Formula; Theory; Energy at the step's foot relative to the terrace [eV]
single Zn adatom at an A step (with a square microfacet) of Au(111); PBEsol; -0.715
a single Nb adatom at a close-packed step of Ir(100); r²SCAN+rVV10; -0.352
single Au adatom at an A step (with a square microfacet) of Pt(111); PBEsol; -0.856